Simulation summary

* AgBiO₄Ru (P1̄, triclinic): r²SCAN+rVV10 formation energy per atom -1.0 eV/atom